DFT results

Compound & Space group & Theory & Effective mass of electrons [m0] \\
\hline
C$_{15}$H$_{10}$BrNO$_2$ & Cc & r²SCAN+rVV10 & 7.60 \\
RbNaUBr6 & P-31c & r²SCAN+U & 36.00 \\
Ca$_2$Ru$_2$O$_7$ & Fd$\bar{3}$m & r2SCAN & 1.30 \\
SrAcAgS3 & Cmcm & r²SCAN+rVV10 & 0.82 \\
Cs3Ce2BiSe6 & C2/m & r²SCAN+rVV10 & 32.00 \\
BaVF$_5$ & C2/c & r²SCAN+U & 43.00 \\
Cs4Ca3F10 & I4/mmm & r2SCAN & 0.63 \\
RbZn$_2$MnCl$_8$ & P$\bar{1}$ & r²SCAN+U+rVV10 & 3.20 \\
Np$_4$PuS$_{10}$ & I4/m & r2SCAN & 7.00 \\
CuMg30AlO32 & P4/mmm & r2SCAN & 0.38 \\
CsBaVSe$_4$ & P2$_1$/m & r²SCAN+rVV10 & 3.40 \\
ordered Mg$_{0.2}$Cd$_{0.8}$O & I4/mmm & r2SCAN & 0.20 \\
Cs$_2$YbP$_2$O$_7$ & Cm & r2SCAN & 0.48 \\
YSiBO$_5$ & P3$_1$21 & r2SCAN & 2.70 \\
C$_8$H$_8$Br$_2$CdN$_2$S$_2$ & P$\bar{1}$ & r²SCAN+rVV10 & 3.90 \\
SrAu$_2$Se$_2$ & I4$_1$/amd & r²SCAN+rVV10 & 0.41 \\
Cs$_2$CrP$_3$O$_{10}$ & P2$_1$/c & r²SCAN+U & 42.00 \\
Ba$_2$PF & P3m1 & r²SCAN+rVV10 & 0.40 \\
Tl$_2$PbZrSe$_4$ & C2/c & r²SCAN+rVV10 & 0.35 \\
Li$_2$PmCoH$_8$ & P$\bar{3}$m1 & r2SCAN & 0.66 \\
AgNO3 & R-3c & r2SCAN & 2.50 \\
Cs$_2$LiIrF$_6$ & Fm$\bar{3}$m & r2SCAN & 2.70 \\
C$_9$H$_{12}$ClN$_3$O$_3$Zn & P$\bar{1}$ & r²SCAN+rVV10 & 3.80 \\
RbLi(BH4)2 & Cmc21 & r2SCAN & 0.63 \\
K$_3$CrF$_6$ & Fm$\bar{3}$m & r²SCAN+U & 5.10 \\
CsLiPbCl6 & P312 & r²SCAN+rVV10 & 2.10 \\
Cs2HgCoCl6 & Fm-3m & r²SCAN+U+rVV10 & 0.28 \\
C$_{12}$H$_{22}$F$_3$OP & Cc & r²SCAN+rVV10 & 20.00 \\
ordered CaBr$_{1.5}$Cl$_{0.5}$ & P$\bar{3}$m1 & r²SCAN+rVV10 & 1.00 \\
Sr$_2$CrO$_4$ & Pnma & r²SCAN+U & 1.20 \\
ScBr$_4$ & C2/m & r²SCAN+rVV10 & 1.50 \\
Cu6ZrWS8 & F-43m & r2SCAN & 2.60 \\